compound, symmetry, system, observed, method, remark, E_surf [J/m2]
RuO2, P42/mnm, "(001) surface, 7.8 Å film", -, MACE-MPA-0 (machine-learned potential), -, 1.71
NaCl-type hafnium monocarbide, -, "(001) surface plane, film thickness 11.4 Å", "HfC (phase not stated): mean surface energy 2.13 J/m² (1723 K, multiphase equilibrium)", DFT-LDA, -, 2.12
AlCu, C2/m, "(001) surface, 4.3 Å film", -, DFT-LDA, doubtful: it includes the strain energy of another functional's geometry, 1.40
ilmenite-type LN, "R3̄, #148", "(101̄1) surface plane, film thickness 13.0 Å", -, GGA-PBE, -, 0.63
VSnH, "P6̄m2, #187", "(112̄0) surface plane, film thickness 4.9 Å", -, revPBE, doubtful: it includes the strain energy of another functional's geometry, 1.15
Ga2PAs, P3m1, "(11-20) surface, 5.9 Å film", -, revPBE, -, 0.50
TiB, Pnma, "(001) surface, 4.5 Å film", -, rev-vdW-DF2, doubtful: it includes the strain energy of another functional's geometry, 3.35
TaNb₃, "Fm3̄m, #225", "(110) surface plane, film thickness 9.4 Å", -, r²SCAN+rVV10, doubtful: it includes the strain energy of another functional's geometry, 2.55
TiPtSi2, Pmn21, "(100) surface, 8.0 Å film", -, GGA-PBE, doubtful: it includes the strain energy of another functional's geometry, 1.02
cubic cadmium(II) selenide, "F4̄3m, #216", "(110) surface plane, film thickness 13.1 Å", -, GGA-PBE, -, 0.27
MoPt2-type VNi₂, -, "(001) surface plane, film thickness 3.8 Å", -, WC, doubtful: it includes the strain energy of another functional's geometry, 3.09
B2 ScCd, Pm-3m, "(110) surface, 7.4 Å film", -, GGA-PBEsol, -, 1.28
BaCu, "P6₃/mmc, #194", "(101̄0) surface plane, film thickness 3.9 Å", -, PBE+D3(BJ), doubtful: it includes the strain energy of another functional's geometry, 0.72
γ-tellurium(IV) oxide, "P2₁2₁2₁, #19", "(010) surface plane, film thickness 5.1 Å", -, GGA-PBEsol, doubtful: it includes the strain energy of another functional's geometry, 0.37
ferrite (elemental iron), -, "(110) surface plane, film thickness 6.0 Å", Fe (Im-3m): mean surface energy 2.17 J/m², BLYP, -, 1.99
PdNi₅, "C2/m, #12", "(100) surface plane, film thickness 12.4 Å", -, EAM (force field), -, 1.72
wurtzite mercuric sulfide, "P6₃mc, #186", "(112̄0) surface plane, film thickness 8.3 Å", -, rSCAN, doubtful: it includes the strain energy of another functional's geometry, 0.20
CuPt-type Ga₂AsSb, -, "(112̄0) surface plane, film thickness 6.3 Å", -, revPBE, doubtful: it includes the strain energy of another functional's geometry, 0.43
Y₂Sc₃N₅, "C2/m, #12", "(100) surface plane, film thickness 14.3 Å", -, GGA-PBE, -, 2.85
CoNiB₂, "Amm2, #38", "(010) surface plane, film thickness 8.8 Å", -, PET-OMat-S (machine-learned potential), -, 2.73
antifluorite disodium sulfide, -, "(110) surface plane, film thickness 9.3 Å", -, MACE-MPA-0+D3(BJ) (machine-learned potential), -, 0.64
In4AlN5, C2/m, "(110) surface, 6.1 Å film", -, PBE+D3(BJ), doubtful: it includes the strain energy of another functional's geometry, 2.05
PtCu4, Immm, "(001) surface, 13.2 Å film", -, GGA-PBE, -, 1.64
CsCl-type SiCo, "Pm3̄m, #221", "(110) surface plane, film thickness 5.9 Å", -, r²SCAN, doubtful: it includes the strain energy of another functional's geometry, 1.29
CoCuAl, "F4̄3m, #216", "(110) surface plane, film thickness 5.9 Å", -, SevenNet-l3i5 (machine-learned potential), -, 1.30
Bi₂O₂Te (bismuth oxytelluride), "I4/mmm, #139", "(101) surface plane, film thickness 7.6 Å", -, GGA-PBE, doubtful: it includes the strain energy of another functional's geometry, 0.37
chalcopyrite silver aluminum disulfide, -, "(110) surface plane, film thickness 6.0 Å", -, SevenNet-l3i5+D3(BJ) (machine-learned potential), -, 0.71
NiAuCu₂In₂, "P3m1, #156", "(112̄0) surface plane, film thickness 8.8 Å", -, DFT-LDA, doubtful: it includes the strain energy of another functional's geometry, 1.31
Au, Fm-3m, "(001) surface, 8.3 Å film", Au (Fm-3m): mean surface energy 1.41 J/m² (near melting point), EAM (force field), -, 1.28
rock-salt hafnium mononitride, "Fm3̄m, #225", "(001) surface plane, film thickness 11.2 Å", -, r²SCAN, -, 1.64
SrNi2Ge2, I4/mmm, "(100) surface, 12.4 Å film", -, PET-OMat-S (machine-learned potential), -, 0.93
chalcopyrite AGS, "I4̄2d, #122", "(110) surface plane, film thickness 10.2 Å", -, r²SCAN, doubtful: it includes the strain energy of another functional's geometry, 0.46